Relaxed structures from a DFT study of atomic H adsorbed on Si-terminated tetragonal MoSi2(112) precovered with 2.4 (CH3)3CN per nm²

They can include metastable forms and reference structures, such as a clean host or a free molecule. Learned potentials proposed many of the starting structures, and made any amorphous part.

A slab (C16H37Mo32N4Si80), relaxed in rev-vdW-DF2 with the first 64 atoms held:
169
Lattice="12.8556 0 0 -0.0108 12.8556 0 0 0 25" pbc="T T F"
Si 0.033 0.033 6
Si 6.461 0.033 6
Si 3.244 3.247 6
Si 9.672 3.247 6
Si 0.028 6.461 6
Si 6.456 6.461 6
Si 3.239 9.675 6
Si 9.667 9.675 6
Si 4.03 0.817 6.673
Si 10.458 0.817 6.673
Si 0.814 4.031 6.673
Si 7.242 4.031 6.673
Si 4.025 7.245 6.673
Si 10.453 7.245 6.673
Si 0.808 10.459 6.673
Si 7.236 10.459 6.673
Mo 1.63 1.631 7.321
Mo 8.058 1.631 7.321
Mo 4.841 4.845 7.321
Mo 11.269 4.845 7.321
Mo 1.624 8.059 7.321
Mo 8.052 8.059 7.321
Mo 4.836 11.273 7.321
Mo 11.263 11.273 7.321
Si 5.657 2.445 7.968
Si 12.085 2.445 7.968
Si 2.44 5.659 7.968
Si 8.868 5.659 7.968
Si 5.652 8.873 7.968
Si 12.079 8.873 7.968
Si 2.435 12.087 7.968
Si 8.863 12.087 7.968
Si 0.015 0.015 8.641
Si 6.443 0.015 8.641
Si 3.226 3.229 8.641
Si 9.654 3.229 8.641
Si 0.01 6.443 8.641
Si 6.438 6.443 8.641
Si 3.221 9.657 8.641
Si 9.649 9.657 8.641
Mo 4.042 0.829 9.289
Mo 10.47 0.829 9.289
Mo 0.826 4.043 9.289
Mo 7.253 4.043 9.289
Mo 4.037 7.257 9.289
Mo 10.465 7.257 9.289
Mo 0.82 10.471 9.289
Mo 7.248 10.471 9.289
Si 1.642 1.643 9.937
Si 8.069 1.643 9.937
Si 4.853 4.857 9.937
Si 11.281 4.857 9.937
Si 1.636 8.071 9.937
Si 8.064 8.071 9.937
Si 4.847 11.285 9.937
Si 11.275 11.285 9.937
Si 5.639 2.427 10.609
Si 12.066 2.427 10.609
Si 2.422 5.641 10.609
Si 8.85 5.641 10.609
Si 5.633 8.855 10.609
Si 12.061 8.855 10.609
Si 2.417 12.069 10.609
Si 8.845 12.069 10.609
Mo 0.02 0.013 11.301
Mo 6.448 0.02 11.29
Mo 3.232 3.232 11.286
Mo 9.655 3.234 11.284
Mo 0.018 6.446 11.291
Mo 6.445 6.447 11.291
Mo 3.227 9.659 11.286
Mo 9.656 9.659 11.287
Si 4.027 0.803 11.861
Si 10.455 0.807 11.856
Si 0.811 4.039 11.878
Si 7.237 4.042 11.881
Si 4.022 7.228 11.863
Si 10.448 7.228 11.854
Si 0.805 10.469 11.879
Si 7.233 10.472 11.878
Si 1.626 1.593 12.633
Si 8.061 1.592 12.635
Si 1.625 8.019 12.633
Si 8.052 8.021 12.634
Si 4.802 4.839 12.7
Si 11.23 4.837 12.699
Si 4.798 11.268 12.696
Si 11.219 11.271 12.7
Mo 12.068 2.428 13.145
Mo 5.642 2.426 13.161
Mo 2.41 5.621 13.193
Mo 8.835 5.625 13.196
Mo 12.061 8.848 13.161
Mo 5.633 8.852 13.162
Mo 2.406 12.05 13.192
Mo 8.841 12.067 13.195
Si 6.278 0.078 13.855
Si 12.68 0.092 13.869
Si 3.253 3.221 13.893
Si 9.7 3.201 13.88
Si 6.251 6.501 13.857
Si 12.687 6.5 13.857
Si 3.253 9.656 13.891
Si 9.688 9.666 13.894
Si 7.354 10.219 14.35
Si 3.955 0.842 14.372
Si 0.914 3.785 14.357
Si 7.361 3.78 14.372
Si 3.933 7.28 14.381
Si 10.371 7.275 14.357
Si 0.917 10.211 14.36
Si 10.373 0.844 14.488
N 0.882 5.522 14.945
N 7.31 5.526 14.939
N 0.875 11.946 14.938
N 7.307 11.948 14.947
H 10.462 0.916 16
H 1.977 1.261 16.211
H 8.318 1.285 16.237
H 2.066 7.651 16.249
H 8.505 7.656 16.227
H 0.205 1.367 16.412
C 0.974 5.775 16.441
C 7.407 5.785 16.434
H 0.294 7.849 16.371
H 6.736 7.861 16.361
C 0.984 12.186 16.436
C 7.361 12.182 16.448
H 6.55 1.348 16.452
H 3.091 5.27 16.524
H 9.522 5.265 16.515
H 9.496 11.742 16.549
H 3.123 11.785 16.479
H 5.192 12.151 16.633
C 1.109 0.826 16.731
H 5.242 5.878 16.671
H 11.663 5.856 16.671
C 1.154 7.264 16.732
C 7.595 7.275 16.718
H 11.675 12.122 16.706
C 7.468 0.822 16.756
H 2.011 3.9 16.894
H 8.433 3.907 16.9
H 5.918 4.238 16.866
H 12.345 4.218 16.86
H 8.451 10.343 16.901
H 2.12 10.363 16.861
H 12.475 10.54 16.905
H 5.953 10.553 16.854
C 2.151 4.988 17.02
C 8.581 4.994 17.015
C 8.56 11.433 17.033
C 2.208 11.455 16.989
C 6.094 5.306 17.072
C 12.517 5.287 17.072
C 6.064 11.63 17.056
C 12.572 11.621 17.095
H 1.24 0.981 17.814
H 7.606 0.968 17.839
H 1.246 7.419 17.819
H 7.696 7.433 17.804
H 2.24 5.195 18.097
H 8.676 5.21 18.09
H 8.634 11.637 18.112
H 2.307 11.662 18.066
H 6.062 11.784 18.147
H 12.544 5.428 18.163
H 6.125 5.454 18.162
H 12.611 11.781 18.184

A slab (C16H37Mo32N4Si80), relaxed in rev-vdW-DF2 with the first 64 atoms held:
169
Lattice="12.8556 0 0 -0.0108 12.8556 0 0 0 25" pbc="T T F"
Si 0.033 0.033 6
Si 6.461 0.033 6
Si 3.244 3.247 6
Si 9.672 3.247 6
Si 0.028 6.461 6
Si 6.456 6.461 6
Si 3.239 9.675 6
Si 9.667 9.675 6
Si 4.03 0.817 6.673
Si 10.458 0.817 6.673
Si 0.814 4.031 6.673
Si 7.242 4.031 6.673
Si 4.025 7.245 6.673
Si 10.453 7.245 6.673
Si 0.808 10.459 6.673
Si 7.236 10.459 6.673
Mo 1.63 1.631 7.321
Mo 8.058 1.631 7.321
Mo 4.841 4.845 7.321
Mo 11.269 4.845 7.321
Mo 1.624 8.059 7.321
Mo 8.052 8.059 7.321
Mo 4.836 11.273 7.321
Mo 11.263 11.273 7.321
Si 5.657 2.445 7.968
Si 12.085 2.445 7.968
Si 2.44 5.659 7.968
Si 8.868 5.659 7.968
Si 5.652 8.873 7.968
Si 12.079 8.873 7.968
Si 2.435 12.087 7.968
Si 8.863 12.087 7.968
Si 0.015 0.015 8.641
Si 6.443 0.015 8.641
Si 3.226 3.229 8.641
Si 9.654 3.229 8.641
Si 0.01 6.443 8.641
Si 6.438 6.443 8.641
Si 3.221 9.657 8.641
Si 9.649 9.657 8.641
Mo 4.042 0.829 9.289
Mo 10.47 0.829 9.289
Mo 0.826 4.043 9.289
Mo 7.253 4.043 9.289
Mo 4.037 7.257 9.289
Mo 10.465 7.257 9.289
Mo 0.82 10.471 9.289
Mo 7.248 10.471 9.289
Si 1.642 1.643 9.937
Si 8.069 1.643 9.937
Si 4.853 4.857 9.937
Si 11.281 4.857 9.937
Si 1.636 8.071 9.937
Si 8.064 8.071 9.937
Si 4.847 11.285 9.937
Si 11.275 11.285 9.937
Si 5.639 2.427 10.609
Si 12.066 2.427 10.609
Si 2.422 5.641 10.609
Si 8.85 5.641 10.609
Si 5.633 8.855 10.609
Si 12.061 8.855 10.609
Si 2.417 12.069 10.609
Si 8.845 12.069 10.609
Mo 0.016 0.018 11.29
Mo 6.45 0.02 11.289
Mo 3.227 3.235 11.284
Mo 9.66 3.228 11.288
Mo 0.02 6.446 11.285
Mo 6.443 6.439 11.296
Mo 3.223 9.664 11.286
Mo 9.659 9.667 11.266
Si 4.026 7.229 11.841
Si 4.024 0.802 11.866
Si 10.447 0.791 11.856
Si 0.807 4.043 11.878
Si 7.238 4.044 11.87
Si 10.443 7.234 11.868
Si 0.804 10.469 11.877
Si 7.248 10.463 11.892
Si 1.626 1.592 12.631
Si 8.049 1.585 12.629
Si 1.621 8.02 12.628
Si 4.802 4.84 12.685
Si 11.229 4.849 12.7
Si 8.064 8.054 12.702
Si 4.801 11.273 12.702
Si 11.222 11.26 12.705
Mo 5.633 2.425 13.146
Mo 12.058 2.42 13.164
Mo 2.415 5.627 13.203
Mo 8.838 5.623 13.189
Mo 12.065 8.847 13.156
Mo 5.637 8.866 13.167
Mo 8.832 12.035 13.223
Mo 2.396 12.056 13.188
Si 9.669 9.648 13.848
Si 6.237 0.085 13.86
Si 12.692 0.072 13.851
Si 3.257 3.218 13.884
Si 9.683 3.239 13.884
Si 6.286 6.526 13.855
Si 12.669 6.501 13.851
Si 3.256 9.677 13.894
Si 7.344 3.781 14.335
Si 3.926 7.308 14.315
Si 3.955 0.831 14.395
Si 10.35 0.87 14.354
Si 0.925 3.78 14.366
Si 10.339 7.317 14.409
Si 0.918 10.21 14.366
Si 7.276 10.209 14.574
N 0.879 5.526 14.933
N 7.297 5.504 14.94
N 0.877 11.951 14.939
N 7.268 12.006 14.977
H 7.58 9.664 15.933
H 8.21 1.503 16.037
H 2.03 1.247 16.224
H 2.133 7.615 16.249
H 6.443 1.503 16.316
H 8.46 7.573 16.328
H 0.369 7.88 16.338
H 0.258 1.409 16.382
C 7.364 5.7 16.447
C 0.966 5.782 16.43
H 6.687 7.766 16.434
C 0.971 12.204 16.436
H 3.062 5.197 16.535
H 3.097 11.739 16.516
C 7.379 12.387 16.46
C 7.396 1.051 16.627
H 9.479 5.194 16.555
H 5.195 5.779 16.627
H 11.657 5.948 16.649
H 9.541 12.294 16.593
C 1.136 0.842 16.725
C 1.199 7.265 16.717
H 5.225 12.222 16.719
H 11.659 12.225 16.653
H 5.867 4.136 16.795
H 12.277 4.285 16.835
C 7.543 7.173 16.788
H 8.395 3.811 16.863
H 1.926 3.874 16.91
H 2.042 10.35 16.891
H 12.387 10.615 16.882
C 8.53 4.893 17.022
C 2.107 4.956 17.025
C 6.037 5.197 17.035
H 8.755 10.756 17.026
C 2.163 11.44 17.013
C 12.486 5.345 17.051
H 6.107 10.723 17.131
C 12.526 11.692 17.071
C 8.668 11.848 17.088
C 6.143 11.821 17.178
H 7.564 1.298 17.688
H 1.248 0.998 17.809
H 1.278 7.422 17.804
H 7.621 7.299 17.879
H 8.597 5.069 18.107
H 2.196 5.171 18.101
H 6.038 5.315 18.13
H 12.514 5.482 18.143
H 2.25 11.651 18.09
H 12.543 11.858 18.159
H 6.156 12.123 18.237
H 8.69 12.133 18.151

A slab (C16H37Mo32N4Si80), relaxed in rev-vdW-DF2 with the first 64 atoms held:
169
Lattice="12.8556 0 0 -0.0108 12.8556 0 0 0 25" pbc="T T F"
Si 0.033 0.033 6
Si 6.461 0.033 6
Si 3.244 3.247 6
Si 9.672 3.247 6
Si 0.028 6.461 6
Si 6.456 6.461 6
Si 3.239 9.675 6
Si 9.667 9.675 6
Si 4.03 0.817 6.673
Si 10.458 0.817 6.673
Si 0.814 4.031 6.673
Si 7.242 4.031 6.673
Si 4.025 7.245 6.673
Si 10.453 7.245 6.673
Si 0.808 10.459 6.673
Si 7.236 10.459 6.673
Mo 1.63 1.631 7.321
Mo 8.058 1.631 7.321
Mo 4.841 4.845 7.321
Mo 11.269 4.845 7.321
Mo 1.624 8.059 7.321
Mo 8.052 8.059 7.321
Mo 4.836 11.273 7.321
Mo 11.263 11.273 7.321
Si 5.657 2.445 7.968
Si 12.085 2.445 7.968
Si 2.44 5.659 7.968
Si 8.868 5.659 7.968
Si 5.652 8.873 7.968
Si 12.079 8.873 7.968
Si 2.435 12.087 7.968
Si 8.863 12.087 7.968
Si 0.015 0.015 8.641
Si 6.443 0.015 8.641
Si 3.226 3.229 8.641
Si 9.654 3.229 8.641
Si 0.01 6.443 8.641
Si 6.438 6.443 8.641
Si 3.221 9.657 8.641
Si 9.649 9.657 8.641
Mo 4.042 0.829 9.289
Mo 10.47 0.829 9.289
Mo 0.826 4.043 9.289
Mo 7.253 4.043 9.289
Mo 4.037 7.257 9.289
Mo 10.465 7.257 9.289
Mo 0.82 10.471 9.289
Mo 7.248 10.471 9.289
Si 1.642 1.643 9.937
Si 8.069 1.643 9.937
Si 4.853 4.857 9.937
Si 11.281 4.857 9.937
Si 1.636 8.071 9.937
Si 8.064 8.071 9.937
Si 4.847 11.285 9.937
Si 11.275 11.285 9.937
Si 5.639 2.427 10.609
Si 12.066 2.427 10.609
Si 2.422 5.641 10.609
Si 8.85 5.641 10.609
Si 5.633 8.855 10.609
Si 12.061 8.855 10.609
Si 2.417 12.069 10.609
Si 8.845 12.069 10.609
Mo 0.022 0.021 11.271
Mo 6.439 0.015 11.311
Mo 3.229 3.235 11.276
Mo 9.663 3.235 11.32
Mo 6.44 6.437 11.299
Mo 0.021 6.451 11.27
Mo 3.226 9.664 11.278
Mo 9.655 9.658 11.318
Si 0.807 4.025 11.812
Si 0.797 10.456 11.806
Si 4.043 0.812 11.863
Si 10.453 0.828 11.895
Si 7.233 4.022 11.894
Si 4.043 7.235 11.861
Si 10.453 7.255 11.899
Si 7.231 10.447 11.868
Si 1.585 1.625 12.622
Si 11.281 4.813 12.646
Si 1.587 8.054 12.615
Si 4.828 4.797 12.658
Si 4.828 11.224 12.661
Si 11.269 11.238 12.651
Si 8.046 1.64 12.752
Si 8.038 8.067 12.754
Mo 5.592 2.424 13.173
Mo 12.092 2.405 13.181
Mo 2.398 5.63 13.155
Mo 8.867 5.656 13.178
Mo 5.609 8.848 13.175
Mo 12.09 8.831 13.189
Mo 2.391 12.052 13.157
Mo 8.859 12.088 13.169
Si 0.04 0.015 13.866
Si 3.246 3.261 13.884
Si 6.501 6.249 13.854
Si 0.032 6.444 13.864
Si 3.278 9.701 13.896
Si 9.522 9.754 13.934
Si 6.504 12.675 13.87
Si 9.551 3.322 13.95
Si 0.885 10.373 14.237
Si 3.745 0.928 14.3
Si 0.843 3.995 14.251
Si 3.744 7.36 14.294
Si 10.597 0.586 14.406
Si 10.583 7.007 14.435
Si 7.256 3.895 14.456
Si 7.217 10.356 14.517
N 5.449 0.84 14.922
N 5.447 7.262 14.919
N 10.666 2.337 15
N 10.653 8.771 14.984
H 12.005 4.564 16.034
H 7.26 10.424 16.034
H 12.001 10.999 15.992
H 7.593 1.605 16.219
H 0.318 2.182 16.225
H 7.573 8.056 16.219
H 0.301 8.604 16.224
C 5.597 0.849 16.434
C 11.037 2.645 16.449
H 10.271 4.685 16.427
C 5.59 7.25 16.43
C 11.023 9.09 16.433
H 10.271 11.134 16.398
H 5.381 5.087 16.478
H 7.552 6.309 16.548
H 5.252 11.552 16.513
H 7.524 12.707 16.54
H 5.448 3.009 16.608
H 5.312 9.403 16.624
C 11.202 10.593 16.631
C 11.204 4.148 16.663
C 7.075 0.821 16.786
H 12.184 0.811 16.786
H 3.883 2.17 16.783
H 3.854 5.955 16.776
C 7.067 7.268 16.788
H 12.152 7.251 16.799
H 3.807 8.463 16.808
H 3.788 12.515 16.833
C 12.316 1.904 16.855
C 12.294 8.343 16.853
C 4.96 2.113 17.013
C 4.939 5.968 16.966
C 4.889 8.473 17.025
C 4.877 12.465 16.997
H 8.971 9.203 17.148
H 9.698 1.098 17.208
H 8.986 2.739 17.164
H 9.679 7.559 17.212
C 9.885 8.631 17.348
C 9.903 2.168 17.36
H 11.461 4.343 17.716
H 11.468 10.797 17.68
H 7.216 1.008 17.861
H 12.553 2.15 17.901
H 7.2 7.466 17.863
H 12.53 8.602 17.897
H 5.072 2.111 18.108
H 5.106 5.887 18.051
H 5.013 8.47 18.119
H 5.063 12.386 18.079
H 10.184 2.32 18.413
H 10.168 8.797 18.399

A slab (C16H37Mo32N4Si80), relaxed in rev-vdW-DF2 with the first 64 atoms held:
169
Lattice="12.8556 0 0 -0.0108 12.8556 0 0 0 25" pbc="T T F"
Si 0.033 0.033 6
Si 6.461 0.033 6
Si 3.244 3.247 6
Si 9.672 3.247 6
Si 0.028 6.461 6
Si 6.456 6.461 6
Si 3.239 9.675 6
Si 9.667 9.675 6
Si 4.03 0.817 6.673
Si 10.458 0.817 6.673
Si 0.814 4.031 6.673
Si 7.242 4.031 6.673
Si 4.025 7.245 6.673
Si 10.453 7.245 6.673
Si 0.808 10.459 6.673
Si 7.236 10.459 6.673
Mo 1.63 1.631 7.321
Mo 8.058 1.631 7.321
Mo 4.841 4.845 7.321
Mo 11.269 4.845 7.321
Mo 1.624 8.059 7.321
Mo 8.052 8.059 7.321
Mo 4.836 11.273 7.321
Mo 11.263 11.273 7.321
Si 5.657 2.445 7.968
Si 12.085 2.445 7.968
Si 2.44 5.659 7.968
Si 8.868 5.659 7.968
Si 5.652 8.873 7.968
Si 12.079 8.873 7.968
Si 2.435 12.087 7.968
Si 8.863 12.087 7.968
Si 0.015 0.015 8.641
Si 6.443 0.015 8.641
Si 3.226 3.229 8.641
Si 9.654 3.229 8.641
Si 0.01 6.443 8.641
Si 6.438 6.443 8.641
Si 3.221 9.657 8.641
Si 9.649 9.657 8.641
Mo 4.042 0.829 9.289
Mo 10.47 0.829 9.289
Mo 0.826 4.043 9.289
Mo 7.253 4.043 9.289
Mo 4.037 7.257 9.289
Mo 10.465 7.257 9.289
Mo 0.82 10.471 9.289
Mo 7.248 10.471 9.289
Si 1.642 1.643 9.937
Si 8.069 1.643 9.937
Si 4.853 4.857 9.937
Si 11.281 4.857 9.937
Si 1.636 8.071 9.937
Si 8.064 8.071 9.937
Si 4.847 11.285 9.937
Si 11.275 11.285 9.937
Si 5.639 2.427 10.609
Si 12.066 2.427 10.609
Si 2.422 5.641 10.609
Si 8.85 5.641 10.609
Si 5.633 8.855 10.609
Si 12.061 8.855 10.609
Si 2.417 12.069 10.609
Si 8.845 12.069 10.609
Mo 0.023 0.015 11.288
Mo 6.45 0.017 11.288
Mo 3.233 3.226 11.285
Mo 9.656 3.234 11.285
Mo 0.014 6.45 11.288
Mo 6.44 6.458 11.302
Mo 3.237 9.657 11.292
Mo 9.65 9.659 11.293
Si 4.028 0.799 11.858
Si 10.458 0.805 11.859
Si 0.806 4.04 11.875
Si 7.233 4.046 11.881
Si 4.022 7.233 11.904
Si 10.45 7.23 11.87
Si 0.807 10.464 11.882
Si 7.229 10.474 11.864
Si 1.628 1.589 12.638
Si 8.058 1.595 12.639
Si 1.629 8.011 12.639
Si 8.058 8.01 12.639
Si 4.796 4.842 12.711
Si 11.231 4.848 12.706
Si 4.788 11.271 12.703
Si 11.233 11.272 12.689
Mo 5.638 2.414 13.169
Mo 12.061 2.424 13.165
Mo 2.397 5.609 13.166
Mo 8.834 5.625 13.193
Mo 12.06 8.846 13.168
Mo 5.641 8.869 13.194
Mo 2.401 12.045 13.198
Mo 8.853 12.064 13.171
Si 6.269 0.046 13.855
Si 12.683 0.073 13.855
Si 3.258 3.227 13.892
Si 9.683 3.232 13.89
Si 6.201 6.494 13.899
Si 12.705 6.492 13.865
Si 3.246 9.601 13.892
Si 9.699 9.64 13.886
Si 7.434 10.2 14.297
Si 3.952 0.837 14.367
Si 10.363 0.862 14.379
Si 0.932 3.797 14.352
Si 7.348 3.793 14.362
Si 10.426 7.197 14.402
Si 0.917 10.205 14.374
Si 3.924 7.192 14.49
N 7.316 5.531 14.949
H 6.169 9.272 14.95
N 7.292 11.886 14.944
N 0.874 11.951 14.938
N 0.891 5.52 14.962
H 2.097 1.218 16.233
H 8.49 1.168 16.235
H 8.452 7.672 16.216
H 2.01 7.666 16.286
H 0.329 1.439 16.354
H 6.719 1.36 16.366
C 7.43 5.761 16.449
H 0.232 7.816 16.401
C 7.394 12.143 16.438
C 0.971 12.212 16.434
H 3.094 5.303 16.545
H 9.557 5.291 16.491
C 0.967 5.761 16.46
H 6.683 7.808 16.461
H 9.515 11.645 16.506
H 3.081 11.679 16.518
C 1.181 0.845 16.718
C 7.582 0.779 16.724
H 5.266 5.784 16.722
H 11.656 5.787 16.689
H 5.23 12.214 16.679
H 11.661 12.323 16.672
C 1.106 7.253 16.762
C 7.586 7.251 16.752
H 2.041 3.908 16.906
H 8.505 3.902 16.872
H 5.999 4.165 16.898
H 12.377 4.165 16.869
H 1.982 10.327 16.903
H 8.441 10.274 16.896
H 5.919 10.583 16.894
H 12.324 10.677 16.865
C 2.16 4.997 17.037
C 8.631 4.991 17
C 2.138 11.414 17.018
C 8.579 11.363 17.011
C 6.142 5.238 17.105
C 12.522 5.235 17.086
C 6.088 11.655 17.083
C 12.509 11.744 17.071
H 7.679 0.937 17.809
H 1.276 1.003 17.803
H 1.188 7.403 17.85
H 7.744 7.395 17.832
H 2.244 5.2 18.115
H 8.736 5.193 18.077
H 2.233 11.63 18.093
H 8.678 11.576 18.086
H 6.191 5.379 18.196
H 12.547 5.371 18.179
H 6.123 11.814 18.172
H 12.543 11.89 18.162
